Calculated properties

* (101)-oriented α-cristobalite SiO<sub>2</sub> with a single-silanol surface concentration of 4.9 × 10¹⁴ cm⁻², adsorbed product of the step O-AlEt2* + O3 → O-AlEt(CH2CH2-OOOH)* (earlier: AlEt3 monomer binds at O-H and loses Et as C2H6), surface coverage 0.61 nm⁻²: r2SCAN on r2SCAN+rVV10 geometries (remark: the product may have lower forms) ΔE<sub>vac</sub> (adsorbate-covered minus adsorbate-free surface) 0.10 eV